Rb2Mg(SO4)2·6H2O (P21/c): theory against experiment

Density: expt.: 2.386 g/cm³ (monoclinic, 293 K); 2.38 g/cm³ (monoclinic Tutton's salt, single crystal); 2.3859 g/cm³ (293 K) | calculated: r²SCAN 2.41 g/cm³